DFT results

1. Ba2GeTe3 (space group C2/c): r2SCAN+rVV10 band centre from the valence band top (filled shells, Te 5s) -9.86 eV, electrons per atom (filled shells, Te 5p) 5.0, band centre from the valence band top (filled shells, Te 5p) -1.30 eV
2. Sr2Ag2Al (space group Fdd2): r²SCAN width of hyperbolic range 0.00 eV, mean interband ε2 from 800 to 2500 nm 33
3. MnV2SbO8 (space group Cmmm): r2SCAN+U magnetisation 0.56 T
4. Au10Zn6Ga (space group P-31m): r²SCAN quadrupole coupling size (Ga) 7.69 MHz, highest NQR line (Ga) 3.84 MHz
5. Y4Ir3 (space group R-3m): r²SCAN absorption of a small sphere in water (400 to 700 nm) 20 μm²/μm³, absorption of a small sphere in water (700 to 1350 nm) 4.8 μm²/μm³
6. TaNb2Mo (space group F-43m): r²SCAN states at Fermi level with spin-orbit coupling 1.08 per eV per atom
7. Mn3NiAl4 (space group Pmmm): r²SCAN formation energy -0.37 eV per atom
8. Ti2MnFe (space group P4/mmm): r²SCAN colour CIELAB (L*) 78, colour CIELAB (a*) 0.00, colour CIELAB (b*) -1, colour CIELAB (C*) 1
9. CrAu8Al2 (space group C2/m): r²SCAN computed band gap 0.00 eV
10. TiTaNi3 (space group C2/m): r²SCAN nearest neighbours (Ti–Ni) 2.49 Å, nearest neighbours (Ta–Ni) 2.52 Å
11. LaCoC2 (space group Cc): r²SCAN quadrupole coupling size (Co) 47.5 MHz, highest NQR line (Co) 9.93 MHz
12. MgZnHfO4 (space group Imma): r2SCAN + spin-orbit coupling valence spin splitting 0.00 meV, valence spin splitting coefficient α 0.00 eV Å, conduction spin splitting 0.00 meV, conduction spin splitting coefficient α 0.00 eV Å
13. Mg2NiPd (space group Fm-3m): r²SCAN nearest neighbours (Mg–Ni) 2.68 Å, nearest neighbours (Mg–Pd) 2.68 Å
14. La6SnAs2Se3 (space group C2/m): r2SCAN+rVV10 elastic constant (C11) 151 GPa, elastic constant (C12) 23.3 GPa, elastic constant (C13) 25.9 GPa, elastic constant (C22) 118 GPa, elastic constant (C23) 64.5 GPa, elastic constant (C33) 111 GPa
15. Ir3Ga (space group I4/mmm): r²SCAN states at the Fermi level 0.45 per eV per atom
16. ScVP (space group P4/nmm): r²SCAN absorption of a small sphere in water (400 to 700 nm) 15 μm²/μm³, absorption of a small sphere in water (700 to 1350 nm) 5.4 μm²/μm³